With vdW-DF3-opt2, we obtain for La2Ru3CoPb4 in P-4m2, no. 115 a density of states within about 0.2 eV of the Fermi energy of 0.651 states/eV per atom.

Calculations on In2Ga2NAs3 in P3m1 with r2SCAN-L yield a density of states within about 0.2 eV of the Fermi energy of 0.136 states/eV per atom.

Calculations on Mg3Y4Sn in R-3m, no. 166 with DFT (LDA) yield a density of states within about 0.2 eV of the Fermi energy of 0.805 states/eV per atom.

Calculations on Hf5C4O in R-3m with DFT (PBEsol) yield a density of states within about 0.2 eV of the Fermi energy of 0.267 states/eV per atom, a G_H of 165.0 GPa, a Hill-averaged Young's modulus of 401.5 GPa, a C11 of 470.5 GPa, a C12 of 113.0 GPa and a C13 of 132.6 GPa.

With DFT (r2SCAN), we obtain for Zr2FeIr2CoAl2 in P-4m2, no. 115 (+1.5% [001] uniaxial strain) (remark: doubtful: the cells may be in different spin or electronic states, so their differences needn't come from the stated change) a density of states within about 0.2 eV of the Fermi energy of 0.282 states/eV per atom, a spin polarisation of the electronic states near the Fermi level of 3.19 %, a largest atomic spin magnetic moment of 1.403 μB, an E_strained − E_unstrained of 1.782 meV atom⁻¹ and a uniaxial stress (tension positive) of 1.786 GPa.

Calculations on Fe4TiSi3 in P4/mmm, no. 123 ((001) biaxial strain, ε = +2%) with AM05 yield a density of states within about 0.2 eV of the Fermi energy of 0.259 states/eV per atom.

Calculations on Sn2C5Si in Pmm2 with OFR2 yield a density of states within about 0.2 eV of the Fermi energy of 0.274 states/eV per atom.

With SG4, we obtain for LaAuSTe in R-3m a density of states within about 0.2 eV of the Fermi energy of 0.025 states/eV per atom.